## (41-51) twin boundary in MoP with the WC structure
PBEsol results
remark: not checked against measurements
grain boundary energy: 1.926 J/m²

## Σ19 (32-50) twin boundary in WC-type TaN
r2SCAN results
remark: not checked against measurements; a lower structure may exist
grain boundary energy: 2.168 J/m²
excess volume per area: 0.21 Å